Simulation summary

At the DFT-PBEsol level, Cs2InBiI6 (space group R3) shows a lattice constant a of 8.830 Å, a c-axis lattice parameter of 20.86 Å, a calculated density of 4.777 g/cm3, a nearest-neighbor distance averaged over all atoms of 3.246 Å and a mean Cs–neighbor distance (6 nearest neighbors) of 4.051 Å.
According to r²SCAN+D3(BJ), a sheet of ZrSnSe4 (space group C2/m) (1 layer) has an E_f of -0.87 eV atom⁻¹.
According to DFT (LDA), Ga substituting for Ge in Ca3Ru4Ge4 (space group I-43m) (1 in 12) has a density of electronic states g(E) within roughly 0.4 eV on either side of the Fermi level of 0.559 states/eV per atom.
At the DFT (r2SCAN) level, K₂Sc₂Bi₂Se (space group #139) shows a lattice constant a of 5.091 Å and a c-axis lattice parameter of 17.97 Å.
At the DFT (r2SCAN) level, a B atom occupying a N lattice site (B_N) (next to 6 Nb) in ZrNb₃N₄ (space group #187) (1 in 16) shows a lattice constant a of 3.036 Å, a c-axis lattice parameter of 11.07 Å, a mean distance between the dopant and its 6 nearest neighbours of 2.231 Å and a lattice volume change on a per-atom basis of 0.855 %.
According to r²SCAN+SOC, the (001) surface of ZrCoSi (space group Pnma) (7.0 Å film) has a density of electronic states g(E) within roughly 0.2 eV on either side of the Fermi level of 0.928 states/eV per atom.
At the MACE-MPA-0 (machine-learned potential) level, the (1 0 1) surface plane of CoPt₅Cu₄ (space group #123) (10.8 Å film) (remark: doubtful: the cells may differ in a second way, such as a distortion that only some of them made, so their differences needn't come from the stated change) shows a surface energy per unit area of 1.83 J m⁻².
According to PET-MAD-S 1.6 (machine-learned potential), Nb₂Rh₂AsP (space group #11) has a bulk modulus B0 of 208 GPa.
According to DFT (r2SCAN), a two-dimensional (2D) nanosheet of WSTe (space group #44) (1 layer) has an ionization energy of 5.12 eV.
According to DFT-PBEsol, a neutral In vacancy (next to 1 S and 3 Te) in In2Ga2STe5 (space group Cm) (30-atom cell, from the pure elements) has an energy of formation of 1.35 eV.
At the hybrid DFT (HSE06) level, a neutral Se vacancy (site 1 of 2) in Cr4SnSe8 (space group R-3m) (26-atom cell) shows a total spin moment per cell of 22.52 Bohr magnetons and a max. atomic spin moment ms of 3.103 Bohr magnetons.
At the DFT-PBEsol level, the (1 1 0) surface plane of ordered Sr₀.₅Ca₁.₅Zn (space group #99) (7.9 Å film) shows a calculated Eg of 0.00 eV.
According to r²SCAN+D4, the (0 0 1) surface plane of LiCdBO₃ (space group #2) (16.5 Å film) has a conduction band minimum below the vacuum level of 3.00 eV.
At the r²SCAN+D3(BJ)-ATM level, a Li atom occupying an Au lattice site (Li_Au) in Au₃Ag₇Zn (space group #143) (1 in 9) (remark: doubtful) shows a density of electronic states g(E) within roughly 0.4 eV on either side of the Fermi level of 0.244 states/eV per atom.
At the r²SCAN+SOC level, BiSb₃Te₆ (space group #44) shows a density of electronic states g(E) within roughly 0.2 eV on either side of the Fermi level of 0.598 states/eV per atom.
At the DFT (r2SCAN) level, the (11-20) surface plane of Fe₂Co₂Ni (space group #160) (3.7 Å film) shows a nearest-neighbor distance averaged over all atoms of 2.337 Å, a vertical distance between the film's topmost and bottommost nuclei of 2.485 Å and a shortest interatomic distance d_min of 2.188 Å.
According to SevenNet-l3i5 (machine-learned potential), an Y atom occupying a Sr lattice site (Y_Sr) in SrTi₄O₈ (space group #166) (1 in 4) has a substitution energy E_sub of -0.04 eV.
According to DFT-PBEsol, the (010) surface of CoPt3Ni3 (space group Imm2) (3.6 Å film) has a surface energy per unit area of 2.39 J m⁻².
According to hybrid DFT (HSE06), the (1 0 0) surface plane of hashemite (BaCrO₄) (9.0 Å film) has a surface energy per unit area of 0.43 J m⁻².
According to DFT (r2SCAN), a Co atom occupying a Mn lattice site (Co_Mn) in Mn₂IrN (space group #187) (1 in 18) has a substitution energy E_sub of 0.68 eV.
According to PET-OMat-S (machine-learned potential), Tb₂B₂C₃ (space group #65) has an average volume per atom of 11.9 Å^3/atom.
According to hybrid DFT (HSE06), In₂Sn₃S₇ (space group #11) has a calculated maximum gap around the Fermi energy of 1.077 eV and a calculated energy gap between occupied and unoccupied states of 1.077 eV.
At the DFT (r2SCAN) level, a neutral In vacancy (site 4 of 6) in In6GaAlN8 (space group Pm) (32-atom cell, from the pure elements) shows an energy of formation of 6.27 eV.
At the PET-MAD-S 1.6 (machine-learned potential) level, Ba₄AgAs (space group #10) shows an average volume per atom of 50.9 Å^3/atom.
According to hybrid DFT (HSE06), the (0 0 1) surface plane of La₂PdIn₂ (space group #12) (11.3 Å film) has a density of electronic states g(E) within roughly 0.2 eV on either side of the Fermi level of 0.749 states/eV per atom.
According to hybrid DFT (HSE06), a Mn atom occupying a Ti lattice site (Mn_Ti) in CsCl-type TiRu (25% Mn) has a density of electronic states g(E) within roughly 0.4 eV on either side of the Fermi level of 0.313 states/eV per atom, a spin polarization ratio near the Fermi energy of 47.96 %, a total spin moment per cell of 3.565 Bohr magnetons and a max. atomic spin moment ms of 4.015 Bohr magnetons.
According to vdW-DF2, a neutral La vacancy in La3RhAl3Ge2 (space group P31m) (27-atom cell, from the pure elements) (remark: doubtful: it includes the strain energy of another functional's geometry) has an energy of formation of 1.93 eV.
According to hybrid DFT (HSE06), TaNb2Mo3 (space group Pmma) has a density of electronic states g(E) within roughly 0.4 eV on either side of the Fermi level of 0.637 states/eV per atom.
According to DFT-PBEsol, the (1 0 0) surface plane of SrNiGa₃ (space group #107) (8.5 Å film) has a surface energy per unit area of 1.04 J m⁻².
At the DFT (r2SCAN) level, Co substituting for Fe in Zr5FeSb3 (space group P63/mcm) (1 in 4) (remark: doubtful) shows a total spin moment per cell of 6.42 Bohr magnetons.
According to DFT (r2SCAN), the (1 1 0) surface plane of ScNi₂Zn (space group #123) (8.8 Å film) has a nearest-neighbor distance averaged over all atoms of 2.489 Å, a vertical distance between the film's topmost and bottommost nuclei of 7.020 Å and a shortest interatomic distance d_min of 2.391 Å.
According to DFT (r2SCAN), MgIn2SnO6 (space group R3) has a lattice constant a of 5.388 Å and a c-axis lattice parameter of 14.31 Å.